Simulation summary

With r2SCAN, we obtain for Pd3AuAl2 (P21/m) an energy of formation of -0.74 eV/atom.
With r2SCAN, we obtain for MoPt2Zn (No. 123) a unscreened plasma energy of free electrons of 4.55 eV, a least unscreened plasma energy over polarisations of 4.37 eV, a lowest plasmon of 21.05 eV, a plasmonic quality −ε1/ε2 at 633 nm of 0.11, a sunlight absorbed by an opaque piece of 36 % and a daylight through a 10 nm film of 19 %.